DFT results

orthorhombic ZrCr2O8 in Pmn21, #31
functional: DFT-r2SCAN
mean on-site interatomic force constant (IFC) for Cr: 994 N/m
mean on-site interatomic force constant (IFC) for Zr: 305 N/m
mean on-site interatomic force constant (IFC) for O: 269 N/m

orthorhombic NiK2As2 in Cmcm, #63
functional: r2SCAN+rVV10
mean phonon frequency ⟨ω⟩ for K atoms: 112 cm-1
mean phonon frequency ⟨ω⟩ for Ni atoms: 166 cm-1
mean phonon frequency ⟨ω⟩ for As atoms: 146 cm-1

corundum-type Nb2Mg4O9, calculated at 300 K
functional: DFT-r2SCAN
frequency at 50% cumulative lattice thermal conductivity: 85 cm-1
frequency at 90% cumulative lattice thermal conductivity: 160 cm-1

monoclinic CeNa2K2O4 in C2/m, #12
functional: DFT-r2SCAN
K root mean square displacement (1D RMSD) at 0 K: 0.059 Å
Na root mean square displacement (1D RMSD) at 0 K: 0.062 Å
Ce root mean square displacement (1D RMSD) at 0 K: 0.033 Å
O root mean square displacement (1D RMSD) at 0 K: 0.063 Å